compound & space group & system & functional & result \\
\hline
rock-salt PbSe & Fm-3m & Ag_Pb & hybrid DFT (HSE06) & distance from the Ag atom to its nearest neighbour, Se (charge -1) 2.85 Å; displacement of the Ag atom from the lattice site (charge -1) 0.27 Å \\
ordered Mg0.5Zn0.5Se & P-4m2 & Ag_Zn, ordered alloy & DD-RSH-CAM & distance from the Ag atom to its nearest neighbour, Se (charge +2) 2.46 Å; displacement of the Ag atom from the lattice site (charge +2) 1.02 Å; distance from the Ag atom to its nearest neighbour, Se (charge +1) 2.53 Å; displacement of the Ag atom from the lattice site (charge +1) 0.13 Å; distance from the Ag atom to its nearest neighbour, Se (charge 0) 2.60 Å; displacement of the Ag atom from the lattice site (charge 0) 0.03 Å \\
rhombohedral InSe & - & Ag_i & DD-RSH-CAM & distance from the Ag atom to its nearest neighbour, Se (charge +1) 2.81 Å \\